DFT results

SevenNet-0 (machine-learned potential) gives Mg<sub>4</sub>Mn<sub>3</sub>S<sub>6</sub>Se in R3m a volume per atom of 23 Å3/atom. rMS-RPBEl gives As<sub>2</sub>Ba<sub>3</sub>Bi in P-62m a formation energy from the elements of -1.0 eV atom⁻¹. HSE06 predicts that Ag<sub>2</sub>F<sub>14</sub>Hf<sub>2</sub>Zn in C2/m has a calculated E<sub>gap</sub> of 0.9 eV. vdW-DF2 predicts that AgSrZn in P-62m (remark: doubtful: it relaxed to a cell whose proportions differ from the given one's by over 8%) has a density of states within about 0.2 eV of the Fermi energy of 0.624 states/eV per atom. PBEsol gives C<sub>3</sub>Nb<sub>2</sub>Ta<sub>2</sub>Ti<sub>2</sub> in C2/m a volume per atom of 13 Å3/atom. r2SCAN gives ordered Ta<sub>0.5</sub>Nb<sub>0.5</sub>W<sub>3</sub> in Amm2 a mass per unit volume of 17.47 g cm⁻³, a ⟨d<sub>NN</sub>⟩ of 2.767 Å, a cell parameter a of 6.399 Å, a b of 6.395 Å and a unit-cell edge length c of 19.18 Å. PBEsol predicts that BeTe<sub>5</sub>Zn<sub>4</sub> in I-4 (lattice fixed to that of BeCd<sub>4</sub>Te<sub>5</sub>) has a C33 of 46.18 GPa, a C44 of 25.37 GPa, a Poisson's ratio (Hill) of 0.143, a polycrystalline longitudinal sound velocity of 3.283 km/s, a shear sound speed (polycrystalline) of 2.119 km/s and a Debye temperature from elastic constants of 219.7 K. rSCAN predicts that Be<sub>3</sub>MgSe<sub>4</sub> in P-43m (ε<sub>biax</sub> = -1.5% in the (001) plane) has a volume per atom of 19 Å3/atom. HSE06 gives PbZrSi2O7 in C2 a calculated E<sub>gap</sub> of 5.0 eV. PBEsol predicts that Al<sub>6</sub>PtRh<sub>5</sub> in Cmmm has a volume per atom of 13 Å3/atom. HSE06 gives GeNb<sub>2</sub> in I4/mcm a density of states within about 0.2 eV of the Fermi energy of 0.477 states/eV per atom. GLLB-SC gives wurtzite MgSe in P63mc (-1.5% uniaxial strain along [11-20]) an electron effective mass of 0.24 m₀.